DFT results

With MACE-MPA-0 (machine-learned potential), we obtain for HfBi2Sb (Cmc21) a Hill-averaged shear modulus GH of 25.73 GPa, an E_VRH of 68.95 GPa, a Poisson's ratio (Voigt–Reuss–Hill average) of 0.340, a speed of sound (longitudinal, polycrystalline) of 3.083 km s⁻¹, a S-wave velocity of the polycrystalline material of 1.519 km s⁻¹ and a Debye temperature ΘD from the average sound velocity of 169.8 K.
With PET-OMAD-S (machine-learned potential), we obtain for Ti₃Ru₂Cu (I4/mmm) (I4/mmm ordering, 67% unlike pairs) a Hill-averaged shear modulus GH of 58.55 GPa, an E_VRH of 158.3 GPa, a frequency of the highest optical mode at Γ in the computed cell of 303.6 cm-1, an E − E(P4/mmm ordering) of 15.92 meV per atom, a Poisson's ratio (Voigt–Reuss–Hill average) of 0.351 and a speed of sound (longitudinal, polycrystalline) of 5.644 km s⁻¹.
With PET-OMat-S (machine-learned potential), we obtain for Mg₄LaGa₃ (P4/mmm) a Hill-averaged shear modulus GH of 32.69 GPa, an E_VRH of 80.41 GPa, a second-order elastic constant C11 of 89.52 GPa, a second-order elastic constant C12 of 29.07 GPa, a second-order elastic constant C13 of 30.63 GPa and a second-order elastic constant C33 of 86.82 GPa.
Calculations on Sr₆CSCl₆ (P4/mmm) with SevenNet-0 (machine-learned potential) yield a Hill-averaged shear modulus GH of 19.12 GPa, an E_VRH of 49.27 GPa, a second-order elastic constant C11 of 86.04 GPa, a second-order elastic constant C12 of 13.54 GPa, a second-order elastic constant C13 of 15.42 GPa and a second-order elastic constant C33 of 88.16 GPa.
Calculations on Ti₅Pt (C2/m) (constrained to the V₅Pt lattice) with PET-OMat-S (machine-learned potential) yield a Hill-averaged shear modulus GH of 39.82 GPa, an E_VRH of 113.5 GPa, a Poisson's ratio (Voigt–Reuss–Hill average) of 0.425, a speed of sound (longitudinal, polycrystalline) of 5.882 km s⁻¹, a S-wave velocity of the polycrystalline material of 2.128 km s⁻¹ and a Debye temperature ΘD from the average sound velocity of 300.9 K.
With MACE-MPA-0 (machine-learned potential), we obtain for Ir4Mn (R-3m) (remark: not the ground state) a Hill-averaged shear modulus GH of 159.4 GPa, an E_VRH of 406.8 GPa, a second-order elastic constant C11 of 544.8 GPa, a second-order elastic constant C12 of 193.5 GPa, a second-order elastic constant C13 of 175.4 GPa and a second-order elastic constant C33 of 551.2 GPa.
With PET-OMat-S (machine-learned potential), we obtain for Ca₂Cu₃As (R-3m) a Hill-averaged shear modulus GH of 27.66 GPa, an E_VRH of 72.01 GPa, a second-order elastic constant C11 of 119.4 GPa, a second-order elastic constant C12 of 41.54 GPa, a second-order elastic constant C13 of 47.01 GPa and a second-order elastic constant C33 of 61.97 GPa.
With MACE-MPA-0 (machine-learned potential), we obtain for Ca₂MgS₃ (P-3m1) a Hill-averaged shear modulus GH of 39.29 GPa, an E_VRH of 97.15 GPa, a second-order elastic constant C11 of 109.5 GPa, a second-order elastic constant C12 of 37.29 GPa, a second-order elastic constant C13 of 36.54 GPa and a second-order elastic constant C33 of 113.3 GPa.
With PBEsol, we obtain for KNa₂P (R3m) a Hill-averaged shear modulus GH of 9.58 GPa, an E_VRH of 23.86 GPa, a second-order elastic constant C11 of 46.14 GPa, a second-order elastic constant C12 of 15.76 GPa, a second-order elastic constant C13 of 2.62 GPa and a second-order elastic constant C33 of 21.41 GPa.
With PET-OMat-S (machine-learned potential), we obtain for NbZrCoSi₂ (C2/m) a Hill-averaged shear modulus GH of 99.81 GPa, an E_VRH of 251.0 GPa, a Poisson's ratio (Voigt–Reuss–Hill average) of 0.258, a speed of sound (longitudinal, polycrystalline) of 6.832 km s⁻¹, a S-wave velocity of the polycrystalline material of 3.905 km s⁻¹ and a Debye temperature ΘD from the average sound velocity of 521.7 K.
With MACE-MPA-0 (machine-learned potential), we obtain for ordered Ti₂IrSi₁.₅Ge₀.₅ (Amm2) a Hill-averaged shear modulus GH of 94.78 GPa, an E_VRH of 240.7 GPa, a Poisson's ratio (Voigt–Reuss–Hill average) of 0.270, a speed of sound (longitudinal, polycrystalline) of 6.031 km s⁻¹, a S-wave velocity of the polycrystalline material of 3.388 km s⁻¹ and a Debye temperature ΘD from the average sound velocity of 457.8 K.
With PET-OMAD-S (machine-learned potential), we obtain for MgTlAlTe₄ (I-4) a Hill-averaged shear modulus GH of 13.44 GPa, an E_VRH of 34.41 GPa, a second-order elastic constant C11 of 37.08 GPa, a second-order elastic constant C12 of 22.95 GPa, a second-order elastic constant C13 of 19.43 GPa and a second-order elastic constant C33 of 36.96 GPa.
With PBEsol, we obtain for Ba₂HfO₄ (I4/mmm) (pressurized to 15 GPa) a Hill-averaged shear modulus GH of 66.18 GPa, an E_VRH of 178.0 GPa, a second-order elastic constant C11 of 364.7 GPa, a second-order elastic constant C12 of 100.3 GPa, a second-order elastic constant C13 of 113.8 GPa and a second-order elastic constant C44 of 31.98 GPa.
With PET-OMat-S (machine-learned potential), we obtain for InAg2Sn4 (C2/m) a Hill-averaged shear modulus GH of 6.81 GPa, an E_VRH of 19.45 GPa, a Poisson's ratio (Voigt–Reuss–Hill average) of 0.429, a speed of sound (longitudinal, polycrystalline) of 2.729 km s⁻¹, a S-wave velocity of the polycrystalline material of 0.961 km s⁻¹ and a Debye temperature ΘD from the average sound velocity of 109.9 K.
Calculations on Au₂SnSb (P-6m2) with PET-OMat-S (machine-learned potential) yield a Hill-averaged shear modulus GH of 19.75 GPa, an E_VRH of 54.48 GPa, a second-order elastic constant C11 of 100.8 GPa, a second-order elastic constant C12 of 64.05 GPa, a second-order elastic constant C13 of 55.84 GPa and a second-order elastic constant C33 of 126.7 GPa.
With PET-MAD-S 1.6 (machine-learned potential), we obtain for ordered CdSnAs₀.₅Sb₁.₅ (C2) a Hill-averaged shear modulus GH of 19.24 GPa, an E_VRH of 50.41 GPa, a Poisson's ratio (Voigt–Reuss–Hill average) of 0.310, a speed of sound (longitudinal, polycrystalline) of 3.518 km s⁻¹, a S-wave velocity of the polycrystalline material of 1.845 km s⁻¹ and a Debye temperature ΘD from the average sound velocity of 191.2 K.